First-principles data

At the HSE06 ΔSCF level, a Si atom (bonded to 5 O at 1.65 to 1.74 Å; bonded to the added O; 1.9 Å into the amorphous SiO2 from the interface at the C face (000-1) of 4H-SiC) at interstitial O (charge -2; 0.6 Å into the amorphous SiO2 from the interface at the C face (000-1) of 4H-SiC) in a stack of SiO₂/4H-SiC structure (polar faces) after nitridation (remark: atoms' shifts narrowly missed their lab check; one small model of the interface; a lower structure may be missing; the frozen core made Si's shifts 12% too large in test molecules) shows a core-level Si 2p binding-energy shift (relative to the same atom without the defect) of -1.85 eV.
According to ωB97M-V/C-PCM//B3LYP-D4, aqueous Ge-O scission with F⁻ as the etching species (Ge(OH)F₂-OGe(OH)₃ cluster for GeO₂) (3 further explicit waters, etchant at 1 mol/L, associative path) (remark: this method missed its lab check) has a Gibbs energy of the reactant complex relative to the separated reactants (25 °C) of -6.2 kJ/mol, a Gibbs energy of the first intermediate relative to the separated reactants (adduct, 25 °C) of -49.3 kJ/mol, a Gibbs energy of the second transition state relative to the separated reactants (Ge-O forms, 25 °C) of -49.0 kJ/mol, a Gibbs energy of the second intermediate relative to the separated reactants (adduct, 25 °C) of -55.2 kJ/mol, a Gibbs energy of the third transition state relative to the separated reactants (3 H transfers, 25 °C) of -24.3 kJ/mol and a Gibbs energy of the third intermediate relative to the separated reactants (adduct, 25 °C) of -44.9 kJ/mol.
According to DFT-r2SCAN, a Zn atom (bonded to 4 O; 3.38 Å from the defect) at an O vacancy holding one H (charge +1; as H on metal; the missing O was bonded to 1 In, 2 Ga and 1 Zn; nearest metals Ga at 1.7 Å, In at 2.5 Å, Ga at 2.6 Å, Zn at 2.7 Å and Ga at 3.4 Å) in InGaZnO₄ in a low-density amorphous state at 5.53 g/cm³ (remark: such values missed their lab check; a learned potential made the glass) has a quadrupole coupling C_Q of ⁶⁷Zn of -22.6 MHz and a field-gradient asymmetry η of 0.68.
According to ωB97M-V/SMD//B3LYP-D4 with no outer waters, [Ni(C₇H₆N₂)(H₂O)₅]²⁺ in aqueous solution (octahedral, triplet, ligand bound by 1 ring N, protonated at ring N; ligand, in any protonation state: benzimidazole) has a Wiberg bond order from Ni to the ligand's ring N of 0.25, a lowest Wiberg bond order from Ni to water of 0.15 and a highest Wiberg bond order from Ni to water of 0.16.
According to DD-RSH-CAM, the point defect Ruᵢ in cubic Y₂O₃ (remark: a lower state may be missing; a further charge may be stable; this method missed its lab check) has a lowest stable charge of -2 e.
At the r2SCAN+rVV10 level, one Na atom on a free-standing GaS monolayer missing one S atom from its upper face (at the transition state for passing through) shows a deformation energy of the sheet of 3.57 eV.
At the harmonic transition-state theory on r2SCAN+rVV10//rev-vdW-DF2 level, CCHCH₂CHCCHCH₂CO* dissociation to CCHCH₂CHCCCH₂CO* + H* at the (111) surface of iridium (remark: the same calculation in rev-vdW-DF2 missed its lab check on barriers) shows a log10 of the forward rate constant in s⁻¹ (200 °C) of 7.5, a log10 of the forward rate constant in s⁻¹ (300 °C) of 8.6, a log10 of the forward rate constant in s⁻¹ (400 °C) of 9.4 and a log10 of the backward rate constant in s⁻¹ (300 °C, per site at unit coverages) of 6.6.
According to ωB97M-V/SMD//B3LYP-D4, aqueous Si–Si bond cleavage in SiH(SiH₃)₂-SiH₃ (a cluster model of silicon) by H2O with the assistance of NH₃ (3 further explicit waters, etchant at 1 mol/L, associative path) (remark: this method missed its lab check) has a gas-phase electronic part of the Gibbs energy barrier at 25 °C of 108.9 kJ/mol, a continuum solvation part of the Gibbs energy barrier at 25 °C of -69.5 kJ/mol, a zero-point part of the Gibbs energy barrier at 25 °C of 8.9 kJ/mol, a thermal enthalpy part of the Gibbs energy barrier at 25 °C of -0.7 kJ/mol and an entropic (-TΔS) part of the Gibbs energy barrier at 25 °C of 54.4 kJ/mol.
According to ωB97X-D3(BJ), the reactant complex for gas-phase abstraction from MoO₂F₂ by SiH₃ to give MoO₂F and SiH₃F (doublet) has a Mo-F distance (bond that the reaction breaks) of 1.88 Å, a Mo-F Mayer bond order (bond that the reaction breaks) of 0.78, a Si-F distance (bond that the reaction forms) of 2.91 Å and a Si-F Mayer bond order (bond that the reaction forms) of 0.00.
At the r2SCAN on r2SCAN+rVV10 geometries level, the reaction Si-O + HCl → Si-Cl + H-O of one molecule with one Si-O bond in glassy Si₂N₂O (at one 1.6 Å bond picked as typical, with the attacked Si bonded to 3 O and 1 N, and the leaving O to 2 Si at an angle of 145° to the bond) (remark: not checked against measurements; a learned potential made the glass) shows an energy of the molecule beside the bond before it reacts (relative to the free gas and the empty glass) of 2.37 eV.
At the rev-vdW-DF2 level, the reaction between adsorbed cyclo[C(C(CH₂)(CH₃))CH(O)CHC(CH₂)CHCH] and adsorbed O that yields adsorbed cyclo[C(C(CH₂)₂)CH(O)CHC(CH₂)CHCH] and OH on Ru(0001) (remark: not checked against measurements) shows a reaction energy (each species adsorbed separately) of 0.07 eV.
At the r2SCAN+rVV10 level, wurtzite AlN with 16.7% Y on the cation sublattice ((0001) film at -2% biaxial strain, one quasi-random Al40Y8N48 cell) shows a mean Born effective charge of Al (perpendicular to c) of 2.56 e, a mean Born effective charge of Al (along c) of 2.68 e, a mean Born effective charge of Y (perpendicular to c) of 3.27 e, a mean Born effective charge of Y (along c) of 3.38 e, a mean Born effective charge of N (perpendicular to c) of -2.68 e and a mean Born effective charge of N (along c) of -2.80 e.